{"compound": "Q³ α-cristobalite SiO₂(101) surface (4.9 SiOH nm⁻²)", "system": "band of the Si-O stretch of OH bonded to Hf and Si (mixed with the bend of OH bonded to Si; motion of the slab's own bonds; 2 modes per cell) at the reacting site after the step O-HfCl3* + H2 → O-HfHCl2* + HCl (earlier: HfCl4 binds at O-H and loses Cl as HCl), slab model with a cell area of 1.6 nm²", "method": "GGA-PBEsol", "remark": "such values missed their lab check in r2SCAN+rVV10; the product may have lower forms; less sure, as it couples to atoms that were held", "mean harmonic wavenumber weighted by IR intensity [1/cm]": 815}